First-principles data

A substitutional Te impurity at the O site in bixbyite In2O3 (net spin 0 μB at charge +6 and 1 μB at charge +5, in a metastable form at charge +6) was studied in HISS + one-dimensional multiphonon theory with HSE06 coupling (remark: it has rearranged away from the named sites; a lower state was found; one charge is never the lowest (negative U); an unsure charge correction; one vibration describes it poorly; from an extrapolated curve; other routes probably dominate; such values missed their lab check badly, and real capture can be far faster), where its direct multiphonon capture cross-section at 300 K (electron capture at charge +6) equals 6.5e-16 cm².
CoSi2(111) with an Si-Co-Si surface trilayer, originally bare, with an adsorbed O density of 12.8 atoms nm⁻² (1.10 nm² cell) was studied in r2SCAN+rVV10 (remark: a rebuilt layer, which a real surface needn't reach), where its work function equals 5.07 eV and its change in work function from the unmodified surface equals -0.26 eV.
Within r2SCAN molecular dynamics, the recoil ejection of Ga(OH2) from the surface of initially bare amorphous InGaZnO4, then modified (added HCl: 12.0 per nm²) (kick along the outward normal to the group Ga(OH2) as a whole, which has 4 Ga-O bonds to the surface and whose Ga lies 6.90 Å below the highest atom, 1.16 nm² cell at 0 K, one trajectory after a recoil of 20.41 eV, the departing fragment being the kicked atoms with any ligands that hung on them, less any that have broken away) (remark: may be off, as the trajectory didn't conserve energy well; a learned potential made the glass) is found to have a magnetic moment within the departing fragment's atomic spheres (at 194.66 fs) of 0.00 μB, a magnetic moment within the departing fragment's atomic spheres (at 209.63 fs) of 0.00 μB, a magnetic moment within the departing fragment's atomic spheres (at 227.03 fs) of 0.00 μB, a magnetic moment within the departing fragment's atomic spheres (at 244.05 fs) of 0.00 μB and a magnetic moment within the departing fragment's atomic spheres (at 261.06 fs) of 0.00 μB.
An O atom (bonded to 1 Ga and 2 Zn at 1.83 to 1.92 Å) in amorphous ternary oxide containing gallium and zinc in a mole ratio of 1 to 1 (defect-free, quenched sample 7) was studied in HSE06 on r2SCAN geometries (remark: such values missed their lab check; a learned potential made the glass), where its quadrupole coupling C_Q of ¹⁷O equals 5.36 MHz.
An In atom (neighbours O at 2.02, 2.14, 2.21, 2.22, 2.37 and 2.51 Å; nearest metal In at 3.25 Å; 4.41 Å from the defect) at an O vacancy with one H 2.5 Å away (charge 0; as H on metal; the missing O was bonded to 3 In and 1 Zn; the metals nearest to the vacant site are In at 2.0 Å, In at 2.4 Å, In at 2.5 Å, In at 2.5 Å and Zn at 3.7 Å) in amorphous ternary oxide containing indium and zinc in a mole ratio of 5 to 1 was studied in LAK on r2SCAN geometries (remark: a learned potential made the glass; it may ionize in a larger cell; this form is never the stable one in HSE06), where its net s spin on the atom (in its PAW sphere) equals 0.002 electrons, its net p spin on the atom (in its PAW sphere) equals 0.001 electrons and its net d spin on the atom (in its PAW sphere) equals 0.001 electrons.
Within r2SCAN meta-GGA, an In atom (bonded to 6 O; 4.00 Å from the defect) at interstitial H (charge +1; as a hydroxyl; nearest metals Zn at 2.4 Å, In at 2.5 Å, In at 2.6 Å, In at 2.7 Å and Zn at 2.8 Å) in amorphous ternary oxide containing indium and zinc in a mole ratio of 2 to 1 (remark: not checked against measurements; a learned potential made the glass; without the cell's charged background, about 0.2 eV higher per unit of positive charge; with the core hole its sign may differ) is found to have an initial-state In 1s binding-energy shift (relative to its element's mean in the defect-free film) of 0.05 eV and an initial-state In 1s binding-energy shift (relative to the same atom without the defect) of 0.11 eV.
Within HSE06 on r2SCAN geometries, an O atom (neighbours Ga at 1.86 Å (which has 4 O), Ga at 1.89 Å (5 O), In at 2.13 Å (4 O); 3.47 Å from the defect) at interstitial H (charge -1; as H on metal; nearest metals Ga at 1.6 Å, In at 1.9 Å, Ga at 2.9 Å, Ga at 3.3 Å and In at 3.6 Å) in amorphous ternary oxide containing indium and gallium in a mole ratio of 1 to 2 (remark: such values missed their lab check; a learned potential made the glass; usually not the lowest form at this charge) is found to have a quadrupole coupling C_Q of ¹⁷O of 6.60 MHz and a field-gradient asymmetry η of 0.15.
Within ωB97X-D3(BJ), the activated complex through which NbH2Cl3 and SiH4 exchange ligands in the gas phase to form NbH3Cl2 and SiH3Cl (singlet path) is found to have a magnitude of the imaginary frequency of 247 cm-1, a Nb-Si distance (additional bond between the two reactants) of 3.15 Å, a Nb-Si Mayer bond order (additional bond between the two reactants) of 0.27 and a total Hirshfeld charge on the first reactant's atoms of 0.02 e.
The band of the Si-O stretch of O bonded to Hf and Si (mixed with the Hf-O stretch of O bonded to Hf and Si; one mode per cell) at the reacting site before the step O-HfCl2(OH)* + H2O → O-HfCl(OH)2* + HCl (earlier: HfCl4 binds at O-H and loses Cl as HCl, then H2O replaces the grafted group's Cl with OH, releasing HCl) on α-cristobalite SiO2(101) surface with 4.9 single silanol groups per nm² (1.6 nm² cell) was studied in rev-vdW-DF2 (remark: not checked against measurements), where its infrared intensity (per cell, field normal to the surface) equals 200 km/mol.
Within HISS, a substitutional Mg impurity at the Al site in rhombohedral LaAlO3 (net spin 2 μB at charge +1 and 1 μB at charge 0) (remark: from an extrapolated curve; such barriers missed their lab check, and real ones can be far lower) is found to have a classical capture barrier from the configuration-coordinate curves (electron capture at charge +1) of 2.26 eV, a classical capture barrier from the configuration-coordinate curves (hole capture at charge 0) of 0.08 eV and a Marcus capture barrier (hole capture at charge 0) of 0.11 eV.
Within r2SCAN meta-GGA, interstitial O near the interface of amorphous Al2O3 on amorphous In3GaZn2O8 (1.5 Å into the amorphous Al2O3 from interface 2, bonded to 2 O at charge +2, bonded to 2 Al + 1 Ga at charge -2, Fermi level at the VBM of amorphous In3GaZn2O8, against O2 molecules) (remark: one site in one model; its depth differs with its charge; not checked against measurements) is found to have a formation energy (charge +1) of 0.84 eV.
the reaction SiH3CH3* → CH3* + SiH3* on Si-terminated NbSi2(10-12) precovered with 16.3 F per nm² (1.53 nm² cell) was studied in r2SCAN+rVV10//rev-vdW-DF2 (remark: the same calculation in rev-vdW-DF2 missed its lab check on clean surfaces' barriers; the layer has a lower arrangement that the search missed; the surface itself rearranges; the layer rearranges into a higher form than its reference, and a lower one may exist; may include a further rebuilding of the surface; a lower path, on which other bonds change too, may exist), where its energy of the transition state relative to the gas-phase reactant equals 4.66 eV.